{"compound": "ScNiRhGe3 (scandium nickel rhodium germanide)", "space_group": "I4/mmm", "method": "r2SCAN", "worst-axis resistivity scaling figure of merit ρ0 × λ [×10⁻¹⁶ Ω m²]": 24.6}
{"compound": "LaY3Mo4O14 (lanthanum yttrium molybdenum oxide)", "space_group": "P-1", "method": "r2SCAN+U", "formation enthalpy [eV atom⁻¹]": -2.95}
{"compound": "intermetallic La4RhAu", "space_group": "P4/mcc", "method": "r2SCAN", "mean atoms-in-molecules (AIM) basin volume for La [Å3]": 29.4, "mean atoms-in-molecules (AIM) basin volume for Rh [Å3]": 28.1, "mean atoms-in-molecules (AIM) basin volume for Au [Å3]": 32.0}
{"compound": "Ba2CRu2Si2", "space_group": "C2/m", "method": "r2SCAN", "barium 5d density of states at the Fermi energy per eV per barium atom": 0.29, "ruthenium 4d density of states at the Fermi energy per eV per ruthenium atom": 0.41, "silicon 3p density of states at the Fermi energy per eV per silicon atom": 0.25, "carbon 2p density of states at the Fermi energy per eV per carbon atom": 0.14}